Calculated properties

With HSE06 on r2SCAN geometries, we obtain for a Zn atom (bonded to 4 O at 1.96 to 2.05 Å) in amorphous Ga-Zn-O with Ga:Zn = 1:1 (quenched structure 5, no defects) (remark: such values missed their lab check; a learned potential made the glass) an electric quadrupole interaction constant C_Q(⁶⁷Zn) of -13.2 MHz.
With HSE06 on r2SCAN geometries, we obtain for a Zn atom (bonded to 4 O at 1.96 to 2.06 Å) (the highest in coupling of 3 such) in amorphous Ga-Zn-O with Ga:Zn = 1:5 (quenched structure 4, no defects) (remark: such values missed their lab check; a learned potential made the glass) an electric quadrupole interaction constant C_Q(⁶⁷Zn) of 22.7 MHz.
Calculations on a Zn atom (bonded to 4 O at 1.93 to 1.99 Å) in amorphous InGaZnO_x (In/Ga/Zn molar ratio 2/1/3) (quenched structure 5, no defects) with r2SCAN (remark: such values missed their lab check; a learned potential made the glass) yield an electric quadrupole interaction constant C_Q(⁶⁷Zn) of -8.1 MHz and an electric-field-gradient (EFG) asymmetry η of 0.48.
Calculations on a Zn atom (bonded to 4 O; 3.90 Å from the defect) at an O vacancy holding one H (charge -1; as H on metal; the missing O was bonded to 1 In and 3 Zn; nearest metals Zn at 1.6 Å, Zn at 1.9 Å, In at 2.1 Å, Zn at 2.5 Å and Zn at 3.1 Å) in amorphous In-Zn-O with In:Zn = 1:5 with HSE06 on r2SCAN geometries (remark: such values missed their lab check; a learned potential made the glass; it may ionize in a larger cell; metals trap two of the electrons, and in HSE06 such forms are almost never as stable as charge +1) yield an electric quadrupole interaction constant C_Q(⁶⁷Zn) of 24.2 MHz.